compound  method  shortest bond from adsorbate C to surface Mo [Å]  longest C-C bond length within the adsorbate [Å]
CCCC(ads) on Mo(110)  rev-vdW-DF2  2.05  1.41